{"compound": "bare Cu(111)", "system": "ordered monolayer of the carboxylic acid C12H25NO2 (R-COOH → RCOO* + ½ H2, R = 11-aminoundecyl), 3.64 molecules per nm², 1 per cell", "method": "optB88-vdW on rev-vdW-DF2 geometries", "remark": "not checked against measurements", "grafting energy per molecule from the vapour onto the ungrafted surface (favourable when negative) [eV]": -2.01}
{"compound": "bare Mo(110)", "system": "ordered monolayer of the carboxylic acid C9H18O2 (R-COOH → RCOO* + ½ H2, R = octyl), 4.09 molecules per nm², 2 per cell", "method": "rev-vdW-DF2", "remark": "not checked against measurements; a carboxylate has bent over, and binds through its carbon too", "grafting energy per molecule from the vapour onto the ungrafted surface (favourable when negative) [eV]": -2.91, "grafting energy per unit area from the vapour onto the ungrafted surface (negative = favourable) [eV/nm²]": -11.9}